Calculated properties

(2×1)-reconstructed Si(100) carrying one H on every dimer atom, etch step H2O2(g) → H2O (near the surface, with no covalent bond to it) + O (on the site's own Si and its neighbour Si), with the surface's Si-Si (the named bond) parted (the first reaction of H2O2 near the Si-Si dimer bond of (*Si)2(*SiH)Si(OH)), 1.18 nm² cell by HSE06-D3(BJ)//r2SCAN+rVV10 (remark: r2SCAN+rVV10 missed its lab check on barriers; another bond may react more easily) -> energy barrier from the adsorbed state 0.98 eV, E_TS − E_separated reactants 0.61 eV, reverse activation barrier, E_a,rev 6.22 eV
gaseous PH2Me, name: methylphosphine by ωB97M-V//ωB97X-D3(BJ) -> P(3p) character of the hole left by vertical ionisation 70 %, P(3s) character of the hole left by vertical ionisation 14 %, H(1s) character of the hole left by vertical ionisation 9 %, C(2p) character of the hole left by vertical ionisation 5 %, r.m.s. radius of the orbital that loses an electron on vertical ionisation 1.5 angstrom
gas-phase ion-pair formation e⁻ + CuCp(N2) → CuCp⁻ + N2⁺ + e⁻ by r2SCAN-D4//ωB97X-D3(BJ) (remark: not checked against measurements; a structure keeps a stray imaginary mode) -> E_th (thermochemical, 0 K) 16.10 eV
Al (No. 225), Fe_Al at the (111) intrinsic stacking fault by r²SCAN -> nearest-neighbour distance of Fe at the site closest to the fault plane 2.771 angstrom, nearest-neighbor distance of Fe far from the fault 2.756 angstrom, defect relaxation volume away from the fault, in the bulk-like region -7.3 Å³
ferroelectric Pca2_1 Hf0.5Zr0.5O2(001) film sandwiched between Ta-terminated TaN(111) electrodes under short-circuit conditions, 8 cation planes thick, ordered alloy, rock-salt TaN strained to fit the film, abrupt single-domain model, polarization counted from cubic fluorite, polarized from bottom to top, with one O moved from the film's outermost layer into the electrode at the bottom interface, one per 79 Å², neutral cell, planes counted from the interface that the polarization points away from by r2SCAN+rVV10 (remark: not checked against measurements; an electrode reconstructed; the defect is spread over several sites) -> defect-induced band-edge shift in cation plane 1 (referenced to E_F) 0.02 eV, defect-induced band-edge shift in cation plane 2 (referenced to E_F) 0.01 eV, defect-induced band-edge shift in cation plane 3 (referenced to E_F) -0.01 eV, defect-induced band-edge shift in cation plane 4 (referenced to E_F) -0.01 eV, defect-induced band-edge shift in cation plane 5 (referenced to E_F) -0.01 eV, defect-induced band-edge shift in cation plane 6 (referenced to E_F) -0.01 eV
GaSb (No. 216), Al_Ga at the (111) intrinsic stacking fault, charge 0 by r²SCAN (remark: not checked against measurements) -> segregation energy at the site closest to the fault plane (negative = bound) -0.013 eV, change in fault energy per 1% of sites, estimated for a dilute random solid solution -0.2 mJ/m²
reaction Si2H6* → 2 SiH3* on Si-terminated CoSi2(111) precovered with 3.6 CO per nm², 1.12 nm² cell by rev-vdW-DF2 (remark: this method missed its lab check on clean surfaces' barriers) -> reaction barrier measured from the adsorbed reactant 1.16 eV, reverse reaction barrier with respect to separately adsorbed products 2.03 eV, TS energy vs. gas-phase reactant 0.77 eV, ΔE_TS relative to the clean surface (gas-phase reference for both) 0.37 eV
reaction GaH(OH)(g) → Ga(OH)(g) + H(g) by CCSD(T)//ωB97X-D3(BJ) (remark: not checked against measurements) -> 0 K bond dissociation energy 1.01 eV
Mo3/Mo(110), lowest form found, unreacted with the surface by GGA-PBEsol (remark: the same calculation in r2SCAN+rVV10 missed its lab check) -> binding energy per atom relative to isolated adatoms (positive = bound) 0.31 eV, energy to remove one atom from the cluster as an isolated adatom 0.47 eV, excess energy per atom relative to the bulk metal 0.88 eV, binding energy per atom relative to free atoms (positive = bound) 6.24 eV
CH3CCHC* → CH2CCHC* + H* on Ru(10-11) by harmonic transition-state theory on optB88-vdW//rev-vdW-DF2 (remark: the same calculation in rev-vdW-DF2 missed its lab check on barriers) -> log10 k_fwd (s⁻¹) at 200 °C 8.6, log10 k_fwd (s⁻¹) at 300 °C 9.3, log10 k_fwd (s⁻¹) at 400 °C 9.8, log10(k_rev/s⁻¹) at 300 °C, per site at unit coverages 7.0
the gas-phase dissociative electron attachment e⁻ + Hf(EtCp)(NMe2)3 → Hf(EtCp)(NMe2)2⁻ + NMe2 by PBE0-D3(BJ)//ωB97X-D3(BJ) (remark: not checked against measurements) -> E_th (thermochemical, 0 K) 3.63 eV
gaseous Ir(NH3), name: ammineiridium by r2SCAN-D4//ωB97X-D3(BJ) (remark: not checked against measurements) -> ionisation energy (vertical) 6.89 eV, adiabatic ionization energy 6.93 eV, electron affinity (adiabatic, anion in loosely held pieces) 0.90 eV, VDE of the anion (dissociated into weakly bound fragments) 1.77 eV
gaseous InF2I, name: difluoroiodoindium by binary-encounter-Bethe (BEB) theory on Hartree-Fock orbitals with an ωB97M-V threshold (remark: not checked against measurements) -> 100 eV total electron ionisation (EI) cross-section 9.48 Å², 200 eV total electron ionisation (EI) cross-section 8.00 Å², 500 eV total electron ionisation (EI) cross-section 5.03 Å², 1000 eV total electron ionisation (EI) cross-section 3.16 Å²
monoclinic ZrO2 (P21/c), Be on Zr's site by HSE (remark: the host's gap may be too narrow) -> (+2/+1) thermodynamic transition level above the valence band edge 1.00 eV, (+2/+1) thermodynamic transition level below the conduction band edge 4.27 eV
dissociation step SiH2CH3(a) → CH3(a) + SiH2(a) on the Si-terminated C49-TiSi2(021) slab (bulk cell with a < c < b) by RPBE//rev-vdW-DF2 -> reaction barrier measured from the adsorbed reactant 1.45 eV
perovskite cell of 8 SrTiO3 units with 7 of its titanium atoms replaced by zirconium, one quasi-random cell, stress-free, space group P-1, pseudocubic axes a ≤ b ≤ c by PBEsol on r2SCAN+rVV10 geometries (remark: this method missed its lab check) -> optical dielectric constant ε_opt (E ∥ a) 4.82, bb component of the electronic dielectric tensor 4.84, ε_∞ along c 4.86
Ga2LuNi (No. 63), r2SCAN structure, axes a < c < b by r2SCAN + Boltzmann transport with a constant mean free path (remark: not checked against measurements) -> transverse Lorentz-force magnetoresistance Δρ/ρ (mean over three axes, B × MFP = 100 T nm) 1.4 %, transverse Lorentz-force magnetoresistance Δρ/ρ (mean over three axes, B × MFP = 1000 T nm) 27 %, longitudinal orbital magnetoresistance Δρ/ρ at Bℓ = 100 T nm, averaged over three axes 0.35 %, longitudinal orbital magnetoresistance Δρ/ρ at Bℓ = 1000 T nm, averaged over three axes 8.5 %
dehydrated a-SiO2 (strained, exposed Si sites, 1.4 free OH nm⁻²), Ga atom (in C2H6Ga; bonded to 2 C, and to O of the surface) of reacted GaMe3 (split into C2H6Ga (on O) and CH3 (on Si)), coverage 0.69 per nm² by HSE06 ΔSCF on r2SCAN+rVV10 geometries (remark: its lab check passed, but had no case like this; one small patch, and a learned potential made the glass; the surface is metastable, as it has a lower form; its calibration, in a metal, may not carry over; other products may be lower) -> Ga 2p3/2 core ionization energy (relative to the vacuum level of the surface with no adsorbate, calibrated using one experimental peak) 1123.71 eV
amorphous In-Ga-Zn oxide (In:Ga:Zn = 5:1:6), Zn atom (bonded to 5 O; to 4 O without the defect; 2.54 Å from the defect) at interstitial H (charge -1; as a hydroxyl; nearest metals Zn at 2.4 Å, Zn at 2.5 Å, Zn at 2.5 Å, Ga at 2.7 Å and In at 2.8 Å) by LAK on r2SCAN geometries (remark: such values missed their lab check; a learned potential made the glass; it may ionize in a larger cell; metals trap two of the electrons, and in HSE06 such forms are almost never as stable as charge +1; includes a lasting rearrangement of the glass; the sign means little, as η is near 1) -> ⁶⁷Zn quadrupole coupling constant (C_Q) -19.4 MHz
NNb2 (No. 162), niobium-site silicon (Si_Nb), rich limits set by the pure elements or spontaneous vacancies, ignoring other compounds by PBEsol on r2SCAN geometries (remark: not checked against measurements) -> Si impurity formation energy in the Nb-rich limit, referenced to bulk Si 2.51 eV, Si impurity formation energy in the N-rich limit, referenced to bulk Si 0.90 eV
transition state for N diffusion into Al-terminated Al3Ta(110), 1.4 N atoms/nm², between its most stable site up to 2.15 Å deep and that 2.15 to 4.3 Å deep by rev-vdW-DF2 -> ν_⊥(N) (lower of two modes perpendicular to the path, fixed host) 387 1/cm, frequency ν of the stiffer of the two N vibrations perpendicular to the diffusion path, host held fixed 792 1/cm
In-Ga-Zn oxide (amorphous, 5:1:3 metal atomic ratio), In atom (bonded to 4 O and 1 H; to 5 O without the defect; 1.96 Å from the defect) at an O vacancy holding two H (charge +2; as one H on metal and a hydroxyl; the missing O was bonded to 3 In and 1 Zn; nearest metals In at 2.1 Å, In at 2.1 Å, In at 2.6 Å, Zn at 2.7 Å and In at 3.6 Å) by HSE06 on r2SCAN geometries (remark: such values missed their lab check, which had only other elements; a learned potential made the glass; includes a lasting rearrangement of the glass) -> nuclear quadrupole interaction constant C_Q(¹¹⁵In) -438 MHz
GeSi3 (P-4m2), Ta on Si's site, an ordered alloy, on the 2g site with 2 Si + 2 Ge neighbours at a mean 2.38 Å, in the growth that favours it most, with chemical potentials relative to the elements of -1.38 eV for Ta and 0 eV for Si by r2SCAN with HSE06 band edges (remark: the defect may not keep this charge in a larger cell; not checked against measurements) -> formation energy at the VBM for charge state -2 7.14 eV
InP, indium-site iron (Fe_In), net spin 5 μB at charge 0 and 4 μB at charge -1 by HISS (remark: this level is far from its measurements; such values missed their lab check) -> photoluminescence linewidth at 0 K for recombination of a conduction-band electron with the defect in charge state 0 0.15 eV, emission linewidth at 0 K for hole capture by the -1 charge state 0.15 eV